| Crystal | Theory | Remark | Forward barrier height from the neighboring reactant-side minimum to the saddle point [eV] | Transition-state energy relative to the local minimum just after it on the reaction path [eV] |
|---|---|---|---|---|
| decomposition step of surface-bound cyclic C(CHCH3)CH(O)CHCHCH to cyclic C(CHCH2)CH(O)CHCHCH plus adsorbed H on Rh(100) | non-spin-polarized r²SCAN+rVV10//rev-vdW-DF2 in VASP | the same calculation in rev-vdW-DF2 missed its lab check; these minima needn't be the lowest | 0.029 | 0.650 |